Simulation summary

When ordered Cd0.75Hg0.25SbAs (space group No. 160) (+4.5% biaxial strain in the (0001) plane, other dimensions held) is calculated with PBEsol (remark: doubtful), the E_strained − E_unstrained is 28.32 meV atom⁻¹. We ran PET-OMAD-S (machine-learned potential) on SrYAl4 (space group F-43m) (+0.5% biaxial strain in the (110) plane) and found that its E_strained − E_unstrained is 0.391 meV atom⁻¹ and its average in-plane normal stress (+ tensile, − compressive) is 0.631 GPa. When 2H-GaP (-1.5% biaxial strain in the (10-10) plane) is calculated with PET-OMat-S (machine-learned potential), the E_strained − E_unstrained is 4.915 meV atom⁻¹ and the average in-plane normal stress (+ tensile, − compressive) is -2.559 GPa. We ran MACE-MPA-0 (machine-learned potential) on In2S3 (space group R-3c) (-3% biaxial strain in the (11-20) plane) and found that its E_strained − E_unstrained is 13.83 meV atom⁻¹ and its average in-plane normal stress (+ tensile, − compressive) is -3.367 GPa. We ran PET-MAD-S 1.6 (machine-learned potential) on Ge7C (space group Amm2) (-0.8% biaxial strain in the (001) plane) and found that its E_strained − E_unstrained is 1.071 meV atom⁻¹ and its average in-plane normal stress (+ tensile, − compressive) is -1.096 GPa. When ZnTe (space group F-43m) (+2.25% biaxial strain in the (111) plane, other dimensions held) is calculated with Stillinger-Weber (force field), the E_strained − E_unstrained is 10.71 meV atom⁻¹ and the average in-plane normal stress (+ tensile, − compressive) is 2.667 GPa. When SiC (space group No. 65) (+0.8% biaxial strain in the (001) plane) is calculated with PBEsol+D3(BJ), the E_strained − E_unstrained is 1.548 meV atom⁻¹ and the average in-plane normal stress (+ tensile, − compressive) is 2.215 GPa. We ran PBEsol on chalcopyrite SnZnN2 (space group No. 122) (-1% uniaxial strain along [001]) and found that its E_strained − E_unstrained is 0.474 meV atom⁻¹ and its longitudinal stress in uniaxial tension (+) or compression (−) is -1.058 GPa. We ran PET-MAD-S 1.6 (machine-learned potential) on PbZrBa2O6 (space group No. 225) (+0.5% uniaxial strain along [111]) and found that its E_strained − E_unstrained is 0.225 meV atom⁻¹ and its longitudinal stress in uniaxial tension (+) or compression (−) is 0.955 GPa. We ran r2SCAN on BiAgOSe (space group No. 129) (-1.5% biaxial strain in the (110) plane) and found that its E_strained − E_unstrained is 4.156 meV atom⁻¹ and its average in-plane normal stress (+ tensile, − compressive) is -2.386 GPa. We ran PET-OMat-S (machine-learned potential) on Zn3Mg4O7 (space group No. 139) (-3% biaxial strain in the (001) plane) and found that its E_strained − E_unstrained is 15.90 meV atom⁻¹ and its average in-plane normal stress (+ tensile, − compressive) is -9.293 GPa. We ran rVV10 on hexagonal Mg3BN3 (+1.5% biaxial strain in the (0001) plane) and found that its E_strained − E_unstrained is 3.585 meV atom⁻¹ and its average in-plane normal stress (+ tensile, − compressive) is 2.934 GPa. We ran MACE-MPA-0 (machine-learned potential) on TmBi2O4Br (space group P4/mmm) (-0.75% biaxial strain in the (001) plane) and found that its E_strained − E_unstrained is 1.376 meV atom⁻¹ and its average in-plane normal stress (+ tensile, − compressive) is -1.688 GPa. When HfMgN2 (space group No. 166) (-1% uniaxial strain along [0001]) is calculated with PET-OMAD-S (machine-learned potential), the E_strained − E_unstrained is 1.218 meV atom⁻¹ and the longitudinal stress in uniaxial tension (+) or compression (−) is -3.520 GPa. We ran r²SCAN+rVV10 on rutile PbO2 (+1.5% uniaxial strain along [100], other dimensions held) and found that its E_strained − E_unstrained is 1.392 meV atom⁻¹ and its longitudinal stress in uniaxial tension (+) or compression (−) is 2.478 GPa. When AgLi3Cl4 (space group No. 160) (+1% biaxial strain in the (0001) plane) is calculated with BLYP, the E_strained − E_unstrained is 0.499 meV atom⁻¹ and the average in-plane normal stress (+ tensile, − compressive) is 0.326 GPa. We ran GFN1-xTB (tight binding) on γ-Si3N4 (+4.5% uniaxial strain along [111], other dimensions held) and found that its E_strained − E_unstrained is 27.61 meV atom⁻¹ and its longitudinal stress in uniaxial tension (+) or compression (−) is 21.00 GPa. When VRhZn (space group P4/nmm) (-2% biaxial strain in the (001) plane) is calculated with PBEsol, the E_strained − E_unstrained is 8.271 meV atom⁻¹ and the average in-plane normal stress (+ tensile, − compressive) is -5.011 GPa. When Ti3InN (space group Pm-3m) (+4.5% uniaxial strain along [001]) is calculated with r2SCAN (remark: doubtful), the E_strained − E_unstrained is -4.245 meV atom⁻¹. When ordered Ga0.6Al0.4As0.2Sb0.8 (space group No. 160) (-0.8% uniaxial strain along [0001]) is calculated with PET-MAD-S 1.6 (machine-learned potential), the E_strained − E_unstrained is 0.574 meV atom⁻¹ and the longitudinal stress in uniaxial tension (+) or compression (−) is -0.799 GPa. When SrCaZrPbO6 (space group R3) (-0.8% uniaxial strain along [1-100]) is calculated with r2SCAN, the E_strained − E_unstrained is 0.512 meV atom⁻¹ and the longitudinal stress in uniaxial tension (+) or compression (−) is -1.463 GPa. When GaSc2N3 (space group No. 164) (+0.5% biaxial strain in the (0001) plane) is calculated with CHGNet 0.3.0 (machine-learned potential), the E_strained − E_unstrained is 0.491 meV atom⁻¹ and the average in-plane normal stress (+ tensile, − compressive) is 1.433 GPa. We ran PBEsol on zincblende BeS (+0.75% biaxial strain in the (110) plane) and found that its E_strained − E_unstrained is 0.904 meV atom⁻¹ and its average in-plane normal stress (+ tensile, − compressive) is 1.626 GPa. We ran r2SCAN on Mg2AgAlSe4 (space group I-42m) (+2.4% biaxial strain in the (001) plane) and found that its E_strained − E_unstrained is 4.196 meV atom⁻¹ and its average in-plane normal stress (+ tensile, − compressive) is 1.072 GPa. When FeVF6 (space group No. 148) (+2% biaxial strain in the (0001) plane, other dimensions held) is calculated with MACE-MPA-0 (machine-learned potential), the E_strained − E_unstrained is 2.389 meV atom⁻¹ and the average in-plane normal stress (+ tensile, − compressive) is 1.359 GPa. When RuTi2Si2 (space group No. 71) (+0.8% biaxial strain in the (001) plane) is calculated with PET-OMat-S (machine-learned potential), the E_strained − E_unstrained is 2.494 meV atom⁻¹ and the average in-plane normal stress (+ tensile, − compressive) is 3.206 GPa. We ran rVV10 on delta-GaSe (space group No. 186) (-1% uniaxial strain along [11-20]) and found that its E_strained − E_unstrained is 0.643 meV atom⁻¹ and its longitudinal stress in uniaxial tension (+) or compression (−) is -0.808 GPa. When TaScMg2O6 (space group No. 146) (+1.5% biaxial strain in the (0001) plane, other dimensions held) is calculated with PBEsol, the E_strained − E_unstrained is 6.305 meV atom⁻¹ and the average in-plane normal stress (+ tensile, − compressive) is 5.959 GPa. When ZrTe2S6 (space group No. 12) (-2% biaxial strain in the (001) plane) is calculated with r²SCAN+D3(BJ), the E_strained − E_unstrained is 4.770 meV atom⁻¹ and the average in-plane normal stress (+ tensile, − compressive) is -1.638 GPa. When gamma′-Co3Ti (-3.6% biaxial strain in the (111) plane, other dimensions held) is calculated with MEAM (force field), the E_strained − E_unstrained is 47.98 meV atom⁻¹ and the average in-plane normal stress (+ tensile, − compressive) is -19.98 GPa. We ran MACE-MPA-0 (machine-learned potential) on ordered Sn0.5Si0.5O2 (space group No. 82) (+1.5% biaxial strain in the (001) plane) and found that its E_strained − E_unstrained is 0.843 meV atom⁻¹ and its average in-plane normal stress (+ tensile, − compressive) is 0.481 GPa. When AlBAs2 (space group No. 115) (+0.75% biaxial strain in the (001) plane) is calculated with PBEsol+D3(BJ), the E_strained − E_unstrained is 1.046 meV atom⁻¹ and the average in-plane normal stress (+ tensile, − compressive) is 1.296 GPa.